Computed values

| Crystal | System | Method | Remark | Isotope shift of the harmonic wavenumber (¹⁰B in place of ¹¹B at both of the defect's B) [cm-1] |
|---|---|---|---|---|
| GaN (gallium(III) nitride) | boron substitutional on gallium paired with a boron substitutional on gallium, charge +1, C1 symmetry, local vibrational mode: the 6th highest of 13 found about its light atoms | r2SCAN meta-GGA | further local modes may be missing; may lie within the host's longitudinal optical band | 20.4 |